Calculated properties

crystal & space group & method & calculated bandgap [eV] \\
\hline
Sr₅Ga₃ & I4/mcm, no. 140 & r2SCAN & 0.00 \\
LaMg₄Zn₂ & P4₂/mnm, no. 136 & r2SCAN & 0.00 \\